r²SCAN ΔSCF on r²SCAN+rVV10 geometries predicts that a surface Al atom (bonded to 5 O, and to O of the adsorbate; 0.2 Å below the adsorbate-free surface's top heavy atom) beside intact adsorbed MeOH on bare α-Al2O3(1-102) (coverage 0.82 per nm²) (remark: its calibration, in a metal, may not carry over) has an Al 2p3/2 BE (vs. E_vac of the adsorbate-free surface, one-point calibration to experiment) of 79.27 eV.
LAK with a full core hole on r²SCAN geometries predicts that an O atom (neighbours Ga at 1.87 Å (which has 4 O), In at 2.20 Å (6 O), Zn at 2.22 Å (5 O), In at 2.24 Å (6 O)) in non-crystalline In–Ga–Zn oxide with [In]:[Ga]:[Zn] = 2:3:1 (pristine structure from quench run 7, 1 eV line broadening, absolute energy scale set by the measured peak of ZnO) (remark: such values missed their lab check; a learned potential made the glass) has an oxygen K-edge XAS onset (0.25 Mb cross-section threshold) of 531.97 eV, a spectral centroid Ec of the oxygen K-edge absorption in the range 528 to 548 eV of 538.26 eV, an O K-edge NEXAFS peak position (1st of 5) of 533.2 eV, an energy of the 2nd of 5 peaks in the O K-edge XANES of 535.0 eV, an O K-edge absorption peak energy (3rd of 5 peaks) of 537.0 eV and an O K-edge XAS peak position (4th of 5 peaks) of 539.5 eV.
PBE0-D3(BJ)//ωB97X-D3(BJ) predicts that the reactant complex of the gas-phase protolysis Al(CH3)2Cl + CH3CH2OH → Al(CH3CH2O)(CH3)Cl + CH4 (singlet) (remark: not checked against measurements) has an enthalpy relative to the separated reactants at 298 K of -97.2 kJ mol⁻¹.
r²SCAN on HSE06 geometries gives rhodium substituting for titanium (Rh_Ti) in tetragonal SrTiO3 (space group I4/mcm) (charge +1, spin 1, about C1 symmetry, nucleus: O with 1 Ti at 1.93 Å, 1 Rh at 1.99 Å and 2 Sr at 2.67 to 2.70 Å, 1.99 Å from the atom with the most spin) (remark: some of the distortion may be the host's own; in a test radical the isotropic part was over 25% off the all-electron value) a ¹⁷O isotropic hyperfine coupling constant of -1.21 MHz and a ¹⁷O anisotropic HFCC A_aniso (A∥ = A_iso + 2A_aniso) of -2.71 MHz.
TASK on r²SCAN geometries predicts that the F-43m BAs host with carbon incorporated at 1.56% of the arsenic lattice positions (5.7×10²⁰ cm⁻³) (without spin-orbit coupling, periodic arrangement of neutral dopant atoms, undoped bulk r2SCAN cell dimensions) (remark: not checked against measurements) has a hole–dopant scattering potential (rms matrix element × cell volume) for states 0.57 Å⁻¹ apart and 0.35 eV from the band edge of 15 eV Å³.
HSE06 gives an O vacancy with 2 N in place of 2 O beside it near the interface of orthorhombic Hf0.5Zr0.5O2(100) on amorphous Al2O3 (0.7 Å into the a-Al2O3 from interface 1) (remark: one site in one model; a lower structure may be missing; not checked against measurements) a passivation reaction energy (negative if exothermic) exchanging atoms with N2 molecules and O2 molecules (Fermi level at mid-gap of orthorhombic Hf0.5Zr0.5O2) of 8.51 eV.
ωB97M-V//r²SCAN+rVV10 with a CCSD(T) cluster correction predicts that the etch step (*O)3Si(OH) + HF(g) + NH3(g) → (*O)2SiF(OH) + *OH + NH3(g) (HF breaking the Si-O back bond, with NH3 as the proton's relay) on amorphous SiO2 surface with an OH density of 4.1 nm⁻² (one Si at the site coordinated before the step to O at 1.60, 1.63, 1.64 and 1.64 Å, 1.45 nm² simulation cell) (remark: not checked against measurements; a proton is already shared or passed in the adsorbed state; one patch of a glass that a learned potential made; one site of one small amorphous model; the surface is metastable, as it has a lower form) has an E_coads of both molecules before reaction (negative if bound) of -1.55 eV.
HSE06 on r²SCAN geometries gives MgZnO2 (Pmc21) with Nb replacing 6.25% of the Mg atoms, i.e. 1.3×10²¹ Nb atoms per cm³ (neutral dopants arranged periodically in an ordered alloy, fixed undoped r2SCAN cell, without spin-orbit interaction) (remark: this method missed its lab check) a theoretical electron-induced band gap change in the pristine host (jellium model, equal carrier density) of -0.164 eV, an absorption-edge blueshift for the pristine host with as many added electrons and a uniform compensating background of 0.994 eV, an electron optical effective mass (undoped host, same electron concentration, jellium background) of 0.473 m₀ and an unscreened free-carrier plasma energy of the undoped crystal with as many electrons and a uniform neutralising background of 1.96 eV.
HSE06 predicts that the zinc–lithium complex (Zn_Ga–Li_i) in β-Ga2O3 (space group C2/m) (most stable configuration of each charge state) (remark: the supercell may bias an open shell's anisotropy; not checked against measurements) has a dE_f/dε_∥ ((001) biaxial strain, tension positive, charge state +2, EF = E_VBM) of -245 meV/% and a dE^f/dε under [100] uniaxial tension, charge state +2, EF = EV of -151 meV/%.
r²SCAN+rVV10 gives 4H-SiC(000-1), with one H on each top C atom, after adsorbing 12.2 O per nm² (0.98 nm² cell) (remark: a rebuilt layer, which a real surface needn't reach; from a provisional projection; on the hexagonally stacked one of this polytype's two terraces) a ⟨ICOHP⟩ of intact Si–C back bonds, before modification, surface Si sites taking up 1 added O of -7.24 eV and an average Si-C back-bond ICOHP after surface modification (unbroken bonds, surface Si with 1 added O) of -7.31 eV.
r2SCAN gives a Zn atom (bonded to 4 O; 2.35 Å from the defect) at interstitial H (charge +1; as a hydroxyl; nearest metals Zn at 2.3 Å, Zn at 2.4 Å, Zn at 2.5 Å, Zn at 2.6 Å and Zn at 3.1 Å) in amorphous In-Zn-O with In:Zn = 1:5 (remark: such values missed their lab check; a learned potential made the glass) a C_Q (e²qQ/h) of ⁶⁷Zn of 20.0 MHz and a η (EFG) of 0.89.
r²SCAN + transition-state theory with a kT/h prefactor gives a Si dangling bond (backed by two C and one O) near the interface of SiO2 on 3C-SiC(001) (0.8 Å into the 3C-SiC from interface 1, total charge 0, reaction: Si• + H2O → Si-OH + H) (remark: one path at one site in one model; the bonds that change differ from those named; a higher saddle may be missing; more than one step, with one saddle converged; the products have a lower arrangement; not checked against measurements) a log10(k_reverse [s⁻¹]) at 125 °C, incl. ZPE of 5.0 and a log10(k_reverse [s⁻¹]) at 400 °C, incl. ZPE of 8.5.